When a sheet of NbS2Br2 in C2/m (3-layer) is calculated with DFT-LDA, the electron affinity is 4.30 eV.
When a (010)-oriented ordered In0.5Ga0.5S surface in C2/c (slab thickness = 11.9 Å) is calculated with HSE06 hybrid DFT, the electron affinity is 5.19 eV.
When the (001) surface of VAlF5 in Immm (7.6 Å film) is calculated with HSEsol, the electron affinity is 3.92 eV.
We ran r²SCAN+SOC on a (11-20)-oriented SrMgZn2Ge2 surface in P-3m1 (slab thickness = 8.6 Å) and found that its electron affinity is 3.23 eV.
When a (001)-oriented rock-salt AgCl surface (slab thickness = 13.6 Å) is calculated with TPSS, the electron affinity is 4.27 eV. In experiments on AgCl (Fm-3m), the electron affinity is 3 eV.
We ran DFT-LDA on a (010)-oriented LiP surface in P2_1/c (slab thickness = 4.9 Å) and found that its electron affinity is 4.21 eV.
We ran HSE06 hybrid DFT on a (001)-oriented CuSnSbSe3 surface in P2_1/m (slab thickness = 8.7 Å) and found that its electron affinity is 3.88 eV.
When the (11-20) surface of CsLaTe2 in R-3m (11.7 Å film) is calculated with HSE06 hybrid DFT, the electron affinity is 2.44 eV.
When a (100)-oriented K2NaNbSe4 surface in I-42m (slab thickness = 8.0 Å) is calculated with r2SCAN meta-GGA (remark: doubtful: the cells may differ in a second way, such as a distortion that only some of them made, so their differences needn't come from the stated change), the electron affinity is 3.90 eV.
When a (10-10) film of CdO (about 13 Å thick) is calculated with HSE06 hybrid DFT, the electron affinity is 5.12 eV.
We ran r2SCAN meta-GGA on a (11-20)-oriented SrCoO6At surface in P312 (slab thickness = 5.2 Å) and found that its electron affinity is 5.22 eV.
When a (100) film of BiAlO3 (about 8 Å thick (on the ordered crystal's own axes), with Y for the outermost Bi) is calculated with HSEsol, the electron affinity is 2.90 eV.
When a sheet of VSe2 is calculated with HISS, the electron affinity is 5.66 eV.
When a (110)-oriented ordered Hg0.5Zn0.5Se surface in I-42d (slab thickness = 10.4 Å) is calculated with r2SCAN meta-GGA, the electron affinity is 4.45 eV.
When a (110)-oriented Mg3BN3 surface in P4/mmm (slab thickness = 4.4 Å) is calculated with SCAN+rVV10, the electron affinity is 3.04 eV.
We ran HSE06 hybrid DFT on a (11-20)-oriented KIrS2 surface in P-3m1 (slab thickness = 11.0 Å) and found that its electron affinity is 2.50 eV.
We ran PBEsol+D3 on a (100)-oriented ordered CsCl0.75Br0.25 surface in I4/mmm (slab thickness = 3.5 Å) and found that its electron affinity is 1.04 eV.
We ran HISS+SOC on a (001)-oriented BaTiO3 surface in C2/m (slab thickness = 18.1 Å) and found that its electron affinity is 2.14 eV. As measured, BaTiO3 (phase not stated) has an electron affinity of 3.82 eV (conduction band minimum relative to vacuum).
We ran r²SCAN+rVV10 on a (100)-oriented ordered GaAs0.4Sb0.6 surface in I-4m2 (slab thickness = 8.4 Å) and found that its electron affinity is 4.03 eV.
When a (311)-oriented K2Pt surface in Fm-3m (slab thickness = 11.3 Å) is calculated with vdW-DF3-opt1, the electron affinity is 2.44 eV.
We ran DFT (PBEsol) on a (100)-oriented Zn3SSe2 surface in I-4m2 (slab thickness = 3.9 Å) and found that its electron affinity is 3.30 eV.
When a sheet of MoSSe in Pnnm (2 layers) is calculated with HISS+SOC, the electron affinity is 3.98 eV.
We ran HSE06 hybrid DFT on the (100) surface of InGaPSb in Pmm2 (6.3 Å film) and found that its electron affinity is 4.45 eV.
We ran r2SCAN meta-GGA on the (110) surface of Sr2RuH6 in Fm-3m (5.3 Å film) and found that its electron affinity is 1.42 eV.